| compound | symmetry | system | theory | result |
|---|---|---|---|---|
| Sb2OS2 | C2/m | - | HSE06 | calculated bandgap 2.0 eV |
| Hf4MgN5 | I4/m | (100) facet, t_film = 10.6 Å | HSE12s | work function 2.4 eV |